DFT results

Task: estimate the DFT-PBEsol result for Cu₂ZnGeS₄ [C2, monoclinic].
Answer: effective mass of electrons 0.13 mₑ

Task: estimate the DFT-r2SCAN result for Mg₂ZnV₂O₈ [C2/m, monoclinic] (remark: doubtful).
Answer: effective mass of electrons 4.34 mₑ

Task: estimate the SCAN result for B₂NP [Pmc2₁, orthorhombic] (remark: doubtful).
Answer: effective mass of electrons 0.43 mₑ

Task: estimate the DFT-r2SCAN result for Ca₃MgO₁₂ [C2, monoclinic].
Answer: effective mass of electrons 1.94 mₑ